## HfAuN, (010) film, about 10 Å thick (on the ordered crystal's own axes)
HSE06 results
work function: 3.90 eV

## BaPt₂Zn₄ (100) in P4₂/mnm, No. 136, 3.9 Å thick film
r2SCAN results
mean distance to the nearest neighbour: 2.554 Å
distance between the film's outermost nuclei: 4.001 Å
shortest distance between two atoms: 2.449 Å